B₂PN (P4̄m2) | PBEsol | BN–BP mixing energy (F4̄3m endmembers as reference): 532.0 meV/atom
B₄P₃N (P4̄3m) | LDA (remark: doubtful: it includes the strain energy of another functional's geometry) | BN–BP mixing energy (F4̄3m endmembers as reference): 348.0 meV/atom